Simulation summary

Calculations on the reaction Hf(NEtMe)4 → Hf(NEtMe)3* + NEtMe* (Hf(NEtMe)4 = tetrakis(ethylmethylamido)hafnium) at a full inhibitor layer of 3-hexyne (bound by hexyne → C6H9* + ½ H2; 3.2 per nm²), less one molecule per cell, on clean ruthenium (0001) surface (1.57 nm² supercell, gas pressure 10 Pa) with transition-state theory on r2SCAN+rVV10 (remark: not checked against measurements; a structure isn't fully relaxed; from a constrained structure, not a true saddle; the final products' energy is unknown; with estimated vibrations) yield a log10 of the net turnover frequency in s⁻¹ at 150 °C, neglecting competing reactions of -23.2, a log10 of the net turnover frequency in s⁻¹ at 250 °C, neglecting competing reactions of -20.1 and a log10 of the net turnover frequency in s⁻¹ at 350 °C, neglecting competing reactions of -17.9. Calculations on HF/H3PO4-induced Si–O scission in Si(OH)F2-OSiH3 (a cluster mimicking SiO2) in aqueous medium (explicit solvation by 3 extra waters, 1 molar etchant in preassociated form, associative channel) with PBE0-D3(BJ)/SMD//B3LYP-D4 (remark: this method missed its lab check) yield a relative Gibbs energy of the pre-reactive complex (25 °C, separated reactants as zero) of 12.8 kJ mol⁻¹, a Gibbs free energy of the first transition state (Si-F bond formation and H transfer) relative to the separated reactants at 25 °C of 36.7 kJ mol⁻¹, a Gibbs free energy of the first intermediate (adduct) relative to the separated reactants at 25 °C of 17.0 kJ mol⁻¹, a G(INT2, adduct) − G(separated reactants) at 25 °C of 43.7 kJ mol⁻¹ and a ΔG of the product complex vs. separated reactants (25 °C) of 20.6 kJ mol⁻¹. Calculations on a Si dangling bond (backed by two Si and one Ge, a centre of the Pb family) near the interface of SiO2/Si0.75Ge0.25(001) strained to Si (0.9 Å into the Si0.75Ge0.25 from interface 1, total charge 0, reaction: Si-H + H2O → Si-OH + H2) with RPBE + transition-state theory with a kT/h prefactor (remark: one path at one site in one model; an end point may not be fully relaxed; the reactants have a lower arrangement; not checked against measurements) yield a common logarithm of the forward rate coefficient in s⁻¹, with zero-point correction, at 125 °C of -1.0 and a common logarithm of the forward rate coefficient in s⁻¹, with zero-point correction, at 400 °C of 4.9. Calculations on the reaction SiMe3(NHSiMe3) → Si2C5H16N* + CH3* (SiMe3(NHSiMe3) = hexamethyldisilazane) on clean tungsten (110) surface (1.13 nm² supercell) with RPBE//r2SCAN+rVV10 (remark: r2SCAN+rVV10 missed its lab check on barriers) yield an activation barrier from the adsorbed state of 0.81 eV and a transition-state level, with the zero of energy at the separated reactants of 1.89 eV. Calculations on a Zn atom (bonded to 4 O at 1.87 to 2.26 Å; 2.3 Å from the defect's centre; 0.8 Å into the amorphous InGa3Zn2O8 from the interface) at a Ga vacancy with added 2 H (charge -1; 2.4 Å into the amorphous InGa3Zn2O8 from the interface) in a stack of amorphous Al2O3 on amorphous InGa3Zn2O8 with r2SCAN ΔSCF on HSE06 geometries (remark: atoms' shifts narrowly missed their lab check; one small model of the interface; includes a wider rearrangement of the stack) yield a Zn 2p core-level shift relative to the same atom in the defect-free structure of -0.48 eV. Calculations on HfCl4 adsorbed on a full inhibitor layer of 3-hexyne (bound by hexyne → C6H9* + ½ H2; 2.8 per nm²) on clean (100)-oriented TiN surface (1.78 nm² supercell) with r2SCAN+rVV10 (remark: its electronic state is in doubt) yield a shortest distance from the molecule's Hf to an inhibitor's H of 2.48 Å, a Δz of the precursor's Hf from the undisturbed layer's top heavy atom, positive above it of 1.6 Å and an adsorbate net charge from Bader analysis of -0.02 e. With LAK + Landauer transport, we obtain for the Rh2Si-terminated MnP-type RhSi(101) / 2.6 O atoms per nm² / Rh2Si-terminated MnP-type RhSi(101) junction (sequence from the lowest layer up, close-packed rows parallel, top and bottom leads aligned) (remark: the same calculation in r2SCAN missed its lab check on sharp joins of pure metals; an idealized interface; may not be converged; sensitive to the cell, as the crystal has few channels; a lower structure may exist) a Sharvin-corrected specific resistance of 12.3 fΩ m², an average electron reflection coefficient of 68.9 % and a ballistic Landauer conductance per unit area of 0.05615 ×10¹⁵ S/m². With transition-state theory on ωB97M-V//r2SCAN+rVV10, we obtain for (cyclopentadienyl)tris(dimethylamido)hafnium adsorbed on a full inhibitor layer of (dimethylamino)trimethylsilane (bound by SiMe3(NMe2) + H* → SiC3H9* + C2H7N; 2.5 per nm²), less one molecule per cell, on OH-terminated amorphous HfO2 (6.7 OH nm⁻²) (1.19 nm² supercell, gas pressure 10 Pa) (remark: not checked against measurements; one patch of a glass that a learned potential made; with estimated vibrations) a common logarithm of the fraction of sites occupied by the intact molecule at equilibrium at 250 °C, disregarding reactions of -3.7. Calculations on a free-standing (111) nanofilm (thickness 0.46 nm) of Mo in #229 (5-layer slab at 300 K, current in the [1-21] direction) with PBEsol on rescaled r2SCAN geometries (remark: not checked against measurements; very sensitive to the Fermi level) yield a ballistic conductance per unit width for a Fermi level shift of -0.2 eV of 4.32 G₀/nm, a ballistic conductance per unit width for a Fermi level shift of -0.1 eV of 5.03 G₀/nm, a ballistic conductance per unit width for a Fermi level shift of +0.1 eV of 0.953 G₀/nm and a ballistic conductance per unit width for a Fermi level shift of +0.2 eV of 1.20 G₀/nm. With PBE0-D3(BJ)//ωB97X-D3(BJ), we obtain for the gas-phase dissociative electron attachment e⁻ + F3NO → NF3⁻ (much stretched) + O (remark: not checked against measurements) a 0 K thermochemical threshold energy of 1.74 eV. Calculations on the gas-phase dissociative electron attachment e⁻ + BMeI → BMe + I⁻ with r2SCAN-D4//ωB97X-D3(BJ) (remark: not checked against measurements) yield a 0 K thermochemical threshold energy of -0.08 eV. Calculations on an O atom (bonded to 2 In and 2 Zn at 1.97 to 2.17 Å) in a-In–Ga–Zn–O with cation ratio In:Ga:Zn = 4:2:3 (quenched structure 2, no defects) with r2SCAN with semicore states (remark: such values missed their lab check; a learned potential made the glass; the sign means little, as η is near 1) yield a ¹⁷O quadrupole coupling C_Q (eQV_zz/h) of 2.08 MHz. With LAK with a full core hole on r2SCAN geometries, we obtain for an O atom (neighbours Ga at 1.88 Å (which has 4 O), In at 2.22 Å (6 O), Zn at 2.28 Å (5 O), In at 2.35 Å (6 O)) in a-In–Ga–Zn–O with cation ratio In:Ga:Zn = 4:1:1 (quenched sample no. 3, free of defects, convolved with a 1 eV broadening function, energies calibrated on the observed peak of ZnO) (remark: not checked against measurements; a learned potential made the glass) a cross section at the 1st of 3 maxima in the O K-edge NEXAFS spectrum of 1.20 Mb, an absolute height of the 2nd of 3 peaks in the oxygen K-edge absorption spectrum of 0.85 Mb and a σ_peak (O K-edge XAS, peak 3 of 3) of 0.47 Mb. With r2SCAN-D4//ωB97X-D3(BJ), we obtain for the gas-phase dissociative ionization e⁻ + BMeCl → BMe + Cl⁺ + 2 e⁻ (remark: not checked against measurements) a 0 K thermochemical threshold energy of 17.55 eV. With r2SCAN + harmonic transition-state theory, we obtain for Si DB with N_2O backbonding near the Si4O5N2/Si(001) interface (1.9 Å into the amorphous Si4O5N2 from interface 1, total charge 0, reaction: Si• + H2O → Si-OH + H) (remark: one path at one site in one model; an end point may not be fully relaxed; more than one step, with one saddle converged; only H's modes are counted; no tunnelling; not checked against measurements) a kH/kD for the reverse reaction at 125 °C of 1.2 and a kH/kD for the reverse reaction at 400 °C of 1.3. With optB88-vdW//rev-vdW-DF2, we obtain for the reaction SiH2OC(CH3)(CHC(CH3)(O))* → acac* + SiH2* on Sc/Si-terminated ScSi(010) (axes c < a < b) (acac: acetylacetonate) (remark: the same calculation in rev-vdW-DF2 missed its lab check; the program warned about an electronic state) a forward activation barrier from the adsorbed reactant of 0.41 eV. Calculations on the reaction HfI4 → HfI3* + I* on amorphous Al2O3 with 7.2 OH per nm² (1.11 nm² cell) with HSE06-D3(BJ)//r2SCAN+rVV10 (remark: r2SCAN+rVV10 missed its lab check on barriers; one patch of a glass that a learned potential made; other bonds change too; the slab has a lower form) yield a transition-state level, with the zero of energy at the separated reactants of -2.62 eV. With r2SCAN+rVV10, we obtain for anatase TiO2 with 1 La for Ti and 1 P for Ti in 8 formula units (lowest arrangement found, stress-free, space group P1) (remark: not checked against measurements; the anatase cell is probably only metastable; the anatase cell is partly reconstructed) an average bond length at the Ti sites of 1.905 Å, an effective coordination number (ECoN) of Ti of 5, an average bond length at the La sites of 2.429 Å, an effective coordination number (ECoN) of La of 6, an average bond length at the P sites of 1.537 Å and an effective coordination number (ECoN) of P of 4. With r²SCAN, we obtain for an In atom (neighbours O at 2.03, 2.08, 2.20 and 2.36 Å; H at 1.86 Å; nearest metal In at 3.09 Å; 1.86 Å from the defect) at an O vacancy holding two H (charge +2; as one H on metal and a hydroxyl; the missing O was bonded to 2 In and 2 Zn; nearest metals In at 2.0 Å, Zn at 2.2 Å, In at 2.4 Å, Zn at 2.7 Å and Zn at 3.1 Å) in a-In–Ga–Zn–O with cation ratio In:Ga:Zn = 3:1:1 (remark: such values missed their lab check, which had only other elements; a learned potential made the glass) a nuclear quadrupole interaction constant C_Q(¹¹⁵In) of 316 MHz and a quadrupolar asymmetry parameter ηQ of 0.84. Calculations on La on Hf's site in HfZrO4 in Pc (polar orthorhombic phase, Hf and Zr in alternate (001) planes, charge +2, spin 3/2, about C1 symmetry, nucleus: O with 2 Zr at 2.09 to 2.12 Å, 1 O at 2.25 Å and 1 La at 2.43 Å, 4.38 Å from the atom with the most spin) with DD-PBE0 on HSE06 geometries (remark: a lower, rearranged state exists; the defect's images may have set the spin's place) yield a ¹⁷O isotropic hyperfine coupling constant of -18.2 MHz, a ¹⁷O anisotropic HFCC A_aniso (A∥ = A_iso + 2A_aniso) of -22.8 MHz, a ¹⁷O nuclear quadrupole coupling e²Qq/h of -7.03 MHz and a net spin within the atom's Voronoi cell of 0.433 electrons. Calculations on an O atom (neighbours Zn at 1.94 Å (which has 4 O), Zn at 2.08 Å (6 O), In at 2.10 Å (6 O), Zn at 2.13 Å (5 O)) in InGaZnO4 in the amorphous phase (quenched sample no. 7, free of defects, convolved with a 1 eV broadening function, energies calibrated on the observed peak of ZnO) with r2SCAN with a full core hole (remark: such values missed their lab check; a learned potential made the glass) yield an oxygen K-edge XAS onset (0.25 Mb cross-section threshold) of 531.54 eV, an absorption-weighted mean photon energy ⟨E⟩ at the O K edge from 528 to 548 eV of 538.66 eV, a X-ray absorption peak energy Ep (O K edge, 1st of 4 peaks) of 533.7 eV, an O K-edge XAS peak position (peak 2 of 4) of 535.8 eV, a position of the 3rd of 4 oxygen K-edge X-ray absorption peaks of 541.4 eV and a location of the 4th of 4 maxima in the O K-edge absorption cross-section of 544.2 eV. Calculations on an O vacancy at the 180° domain wall on (100) in polar orthorhombic (Pca2₁) Hf0.5Zr0.5O2 (with the tetragonal pattern reversed and the polar layers in register, cations ordered in planes that alternate along c, charge 0, defect at (0.25, 0.25, 0.25) of the non-polar parent's cell, 4-fold O site, one defect per 51 Å² of wall) with r2SCAN on r2SCAN+rVV10 geometries (remark: not checked against measurements) yield a defect binding energy at the domain wall, where positive values favour binding of 0.099 eV and an absolute difference in defect energy between the two domains of 0.026 eV. With optB86b-vdW on r2SCAN geometries, we obtain for a Cu substitutional on Al (Cu(Al)) in TiAl3 in #139 (most stable of the symmetry-inequivalent sites) (remark: not checked against measurements) a defect formation energy of dissolved Cu, chemical potentials fixed by bulk Cu and bulk Al of 0.72 eV. Calculations on the gas-phase dissociation BCl(NMe2)2 → BCl(NMe2) + NMe2 with PBE0-D3(BJ)//ωB97X-D3(BJ) (remark: not checked against measurements) yield a bond dissociation energy D_0 of 4.56 eV. With rev-vdW-DF2, we obtain for one Br atom replacing one Si atom 0.4 Å under the Si-terminated (10-12) face of TaSi2 (bromine relaxes away from the ideal site) a height of the bromine atom over the uppermost atoms of the pristine surface of 0.59 Å, a Br offset from the lattice site of 1.63 Å, a r(Br–nearest Ta) of 2.63 Å, an AIM atomic charge q_Br of -0.55 e and a maximum relaxation distance of any host atom of 0.15 Å. Calculations on a Ni substitutional on C (Ni(C)) in 4H-SiC (4H polytype, Ni displaced from the quasi-cubic C site into a vacancy-interstitial-like configuration, q = +2) with r²SCAN yield a nickel–silicon separation (2 closest Si atoms neighbouring Ni or its initial position) of 2.12 Å, a longitudinal force constant between Ni and each of the 2 nearest Si atoms neighboring it or its starting site of 11.0 eV/Å², a nickel–silicon separation (3rd closest Si atom neighbouring Ni or its initial position) of 2.13 Å, a Ni–Si stretching force constant for the 3rd nearest Si among the neighbors of Ni and of its initial site of 10.1 eV/Å², a nickel–carbon separation (3 closest C atoms neighbouring Ni or its initial position) of 2.15 Å and a longitudinal force constant between Ni and each of the 3 nearest C atoms neighboring it or its starting site of 3.6 eV/Å². Calculations on antisite Ga on the N sublattice (Ga(N)) in GaN (charge 0, spin 1, about C3v symmetry, nucleus: Ga with 4 N at 1.95 to 1.96 Å, 3.73 Å from the atom with the most spin, mean of 3 alike) with PBEsol on HSE06 geometries (remark: the isotropic part lacks core polarization) yield a Fermi contact term for ⁶⁹Ga of -9.37 MHz and a Ga-69 dipolar hyperfine constant A_dip (A∥ = A_iso + 2A_dip) of 0.27 MHz. Calculations on the reaction Si2H6* → 2 SiH3* on Si-terminated hexagonal MoSi2(10-11) with harmonic transition-state theory on r2SCAN+rVV10//rev-vdW-DF2 (remark: the same calculation in rev-vdW-DF2 missed its lab check on barriers; the saddle is mainly another motion than the bond's breaking) yield a log10 of the rate constant of the forward reaction in s⁻¹ at 200 °C of 3.4, a log10 of the rate constant of the forward reaction in s⁻¹ at 300 °C of 4.8, a log10 of the rate constant of the forward reaction in s⁻¹ at 400 °C of 5.8, a log10 of the site-normalized backward rate constant in s⁻¹ at unit coverages, 300 °C of -7.5 and a log10 of the reactive sticking probability at 300 °C of -7.1. With r2SCAN+rVV10, we obtain for perovskite-phase SrTiO3 with 1 yttrium and 1 niobium co-substituted for titanium in every 8 formula units (stress-free P1 structure, lowest-energy arrangement identified) (remark: not checked against measurements) an average bond length at the Sr sites of 2.702 Å, a shortest Sr–ligand distance of 2.476 Å, an effective coordination number (ECoN) of Sr of 9.8, a maximum Sr displacement from the ideal position of 0.22 Å, an average bond length at the Ti sites of 1.941 Å and a shortest Ti–ligand distance of 1.825 Å. With HSE06 (relaxed in HSE06), we obtain for N on O's site in amorphous In-Ga oxide (In:Ga = 3:1) (at an O site originally bonded to Ga at 2.01 Å, In at 2.07 Å, In at 2.08 Å, In at 2.28 Å) (remark: a learned potential made the glass; not checked against measurements, and a related check on crystals missed; one site in one model) an energy of reaction of ½N2 with the oxygen vacancy of charge 0 to give a filled site of charge -1 (Fermi level at the bottom of the conduction band, negative if energetically favourable) of 0.95 eV and an energy of reaction of ½N2 with the oxygen vacancy of charge +2 to give a filled site of charge -1 (Fermi level at the bottom of the conduction band, negative if energetically favourable) of 1.46 eV. Calculations on H in an interstitial position (H(i)) in 2H-MoS2 in #194 (2H polytype, at the measured lattice, charge -1, Cs symmetry, local vibrational mode: the 2nd highest of 3, a bend or wag of H across its bond to S) with r²SCAN yield a deuterium isotopic shift Δν in the harmonic approximation (D substituted for the defect H) of -218.7 cm-1, a ν(H)/ν(D) (harmonic, H → D at the defect) of 1.394 and a harmonic isotope shift for ³²S → ³⁴S at an S atom 1.43 Å from the defect's H of -0.5 cm-1. Calculations on TiIrSi in #62 (r²SCAN meta-GGA geometry, axes labelled c, a, b from longest to shortest) with GGA-PBEsol yield a ballistic conductance per unit area across the (111) plane of 0.420 ×10¹⁵ S/m².